DFT results

At the r²SCAN level, V₂Mg₃O₈ [Cmce] shows a Fröhlich polaron binding energy Ep (hole) of 359 meV and a large-polaron binding energy for electrons of 484 meV.
At the r2SCAN + spin-orbit coupling level, SnCdCu₂Se₂S₂ [C2] (remark: The undoped crystal's own electrons and holes change the coefficient by 10 μV/K or more up to 10¹⁹ per cm³ at 300 K, up to 10²⁰ at 600 K and up to 10²⁰ at 900 K, and the second set's often at heavier doping and lower temperature too. Those values, of which some even have their sign reversed, hang on the gap, and on giving electrons and holes the same relaxation time. r2SCAN usually makes a gap too narrow. HSE06 gives these bands a gap of 0.83 eV) shows a σ/τ (undoped, 300 K) of 0.14 ×10¹⁸ per Ω m s, a σ/τ (undoped, 600 K) of 0.94 ×10¹⁸ per Ω m s and a σ/τ (undoped, 900 K) of 2.3 ×10¹⁸ per Ω m s.
At the r²SCAN level, α-Cr₂Ti shows an electron-phonon interaction constant λel-ph of 0.24, a proportion of the total e-ph coupling strength λ carried by the three lowest-lying branches of 19 %, a superconducting transition temperature of 0.00 K, a superconducting Tc from anisotropic theory of 0.00 K, a renormalized Sommerfeld coefficient γ0(1 + λep) of 4.0 mJ/(K² mol of formula units) and a DOS at EF summed over both spin channels of 0.46 per eV per atom.
At the r²SCAN level, Ti₂CN [R3̄m] shows a one-dimensional r.m.s. amplitude of vibration of titanium atoms at 298 K of 0.054 angstrom, a one-dimensional r.m.s. amplitude of vibration of carbon atoms at 298 K of 0.057 angstrom and a one-dimensional r.m.s. amplitude of vibration of nitrogen atoms at 298 K of 0.058 angstrom.